Q: What does DFT-r2SCAN give for Co2Hf7As2 (space group Imm2, #44)?
A: The electrons per atom (filled shells, As 4p) is 3.8 and the band centre from the Fermi level (filled shells, As 4p) is -3.87 eV.

Task: estimate the r2SCAN shifted to the HSE06 gap result for ZnAgF5 (space group C2/c, #15).
Answer: refractive index at 589 nm (at 4° from c) 1.51, refractive index at 589 nm (along b) 2.67 and refractive index at 589 nm (nearly perpendicular to the bc plane) 3.31

Q: What does DFT-r2SCAN give for Mo3V4Ti (space group P4/mmm, #123)?
A: The magnetisation is 0.22 T and the spin polarisation at Fermi level is -26 %.

Task: estimate the DFT-r2SCAN result for Hf5Ge3B (space group P63/mcm, #193).
Answer: mean Bader basin volume (Hf) 14.5 Å³, mean Bader basin volume (Ge) 22.9 Å³ and mean Bader basin volume (B) 14.0 Å³

Q: What does DFT-r2SCAN give for Pb6B10O21 (space group P-1, #2)?
A: The elastic constant (C44) is 35.9 GPa, the elastic constant (C55) is 24.6 GPa, the elastic constant (C66) is 34.5 GPa, the elastic constant (C14) is 4.3 GPa, the elastic constant (C15) is -13.3 GPa and the elastic constant (C16) is 5.3 GPa.

Q: What does r2SCAN+U give for FeZr3F15 (space group R-3c)?
A: The electron density of states mass is 31 m_e, the effective density of conduction states at 300 K is 4.4e+21 per cm³, the distance to the next conduction band of its spin is 0.00 eV, the distance to the conduction bottom of the other spin is 1.85 eV, the hole mass is 10 m_e and the hole density of states mass is 14 m_e.

Task: estimate the DFT-r2SCAN result for CaNpO4 (space group C2/m).
Answer: site moments (Np) 0.95 μB

Task: estimate the DFT-r2SCAN result for In3Hf12Mg (space group P4/mmm, #123).
Answer: volume 21.5 Å³ per atom